rev-vdW-DF2 run on 1T-VTe2 [P-3m1], +1.5% biaxial strain in the (0001) plane finished: total magnetic moment per atom = 0.32 μ_B/atom
HSE06 run on Th3P4-type La₃Te₄ finished: calculated band-gap energy = 0.00 eV